Compound; Symmetry; Functional; Mean atomic volume [A^3/atom]
HfBi; #194; PBEsol; 25.5